formula, symmetry, system, method, remark, result
Ge1 Hf2 O8 Si1, "I-4m2, tetragonal", -, B3LYP, -, theoretical lowest direct bandgap 7.165 eV
HfTiN, Pmn21, +1.2% uniaxial strain along [010], MACE-MPA-0 (machine-learned potential), -, volume per atom 14.0 A^3/atom
Ni1 O6 P2, "P-31m, trigonal", -, SevenNet-0 (machine-learned potential), not the ground state, modulus of rigidity (Hill average) 85.11 GPa; Hill-averaged Young's modulus 219.8 GPa; single-crystal elastic constant C11 381.5 GPa; single-crystal elastic constant C12 124.6 GPa; single-crystal elastic constant C13 90.39 GPa; single-crystal elastic constant C33 250.0 GPa
Ba2ZrPbO6, P4/mmm, -, r²SCAN+rVV10, -, theoretical band gap 0.54 eV
LaSnScTiO6, F-43m, on the lattice of LaSnAlTiO6, DFT-r2SCAN, -, electron effective mass 0.79 mₑ
O10 Sb1 Ta3, "Pmm2, orthorhombic", "uniaxial strain ∥ [001]: +2.4%, transverse dimensions constant", DFT-PBEsol, -, "direction-averaged hole mass m_h (harmonic mean) 2.201 mₑ; E_strain 8.672 meV/atom; uniaxial stress (+ tensile, − compressive) 8.545 GPa"
Mg7Mn, Fm-3m, on the lattice of Mg7Ti, MACE-MPA-0 (machine-learned potential), -, modulus of rigidity (Hill average) 18.36 GPa; Hill-averaged Young's modulus 47.64 GPa; single-crystal elastic constant C11 50.66 GPa; single-crystal elastic constant C12 33.50 GPa; single-crystal elastic constant C44 30.37 GPa; Poisson's ratio (Voigt–Reuss–Hill average) 0.298
Pb1 S1 Se1 Sn1, "Pmm2, orthorhombic", "-2.25% biaxial strain in (001), no Poisson relaxation", optB86b-vdW, -, theoretical band gap 0.00 eV